compound	space group	case	functional	remark	surface energy σ [J/m^2]
CoNi$_{3}$Pt$_{2}$(0 1 0)	#8	5.3 Å slab	HSE	doubtful: it includes the strain energy of another functional's geometry	1.8